Computed values

[r²SCAN] orthorhombic La2Ni5Pt5 in Pmmm: volume = 17 Å³/atom